Simulation summary

Crystal	System	Functional	Remark	IR band strength lost per cell, taken as that of one line with the same peak amplitude [km/mol]
a-SiO2 terminated by OH at an areal density of 4.1 nm⁻²	loss peak (mostly the bend of OH bonded to Hf and Si) in the infrared difference spectrum (after less before, reacting groups only, field normal to the surface, 20 cm-1 line width) of the step O-H* + O-HfBr3* → (O)2HfBr2* + HBr (earlier: HfBr4 binds at O-H and loses Br as HBr), cell area 1.5 nm²	r²SCAN+rVV10	not checked against measurements; one small patch, and a learned potential made the glass; the product may have lower forms	94